DFT results

r2SCAN+D3(BJ) run on triclinic C14H16Cu2N8S4 (P-1, triclinic), under 1.5 GPa finished: largest spin moment on one atom = 0.509 μB
DD-RSH-CAM run on monoclinic GdYO4 (gadolinium yttrium oxide) (Cm, monoclinic), in the LuYO4 lattice finished: largest spin moment on one atom = 6.922 μB
DFT-r2SCAN run on FeSbO4 (I41md), +1.2% biaxial strain in the (001) plane (remark: doubtful: the result may have an error that comes from the set-up or the analysis) finished: largest spin moment on one atom = 4.019 μB
DFT-PBEsol run on tetragonal EuPdGe3 (europium palladium germanide) (I4mm, tetragonal) finished: largest spin moment on one atom = 6.512 μB
DFT-PBEsol run on cubic Zr2Mn6B (zirconium manganese boride) (Fm-3m, cubic), 120° spin structure finished: largest spin moment on one atom = 1.238 μB, energy relative to the parallel start = 82.10 meV per Mn atom, density of states within about 0.2 eV of the Fermi level = 1.653 states/eV per atom
vdW-DF2 run on triclinic C30H15IN9 (P1, triclinic) finished: largest spin moment on one atom = 0.073 μB
M06-SX run on tetragonal Co2PtNiN (cobalt platinum nickel nitride) (P4/mmm, tetragonal), under 10 GPa finished: largest spin moment on one atom = 2.020 μB
LDA+U run on CuNiO2 (C2/m), spins 120° spiral finished: largest spin moment on one atom = 1.637 μB
DFT (LDA) run on cubic Ca3CoO (calcium cobalt oxide) (Pm-3m, cubic), all spins aligned parallel finished: largest spin moment on one atom = 1.128 μB
MN15-L run on HCoOCl (P63mc), spins up-down-up-down finished: largest spin moment on one atom = 2.764 μB
GAM run on trigonal Nb2Re2Se5Te3 (P3m1, trigonal) (remark: doubtful) finished: largest spin moment on one atom = 0.546 μB
DFT-HSE06 run on α-Sr2VO4 (I4/mmm, tetragonal), (100) plane strained biaxially by -1.5% (remark: doubtful: the cells may be in different spin or electronic states, so their differences needn't come from the stated change) finished: largest spin moment on one atom = 0.944 μB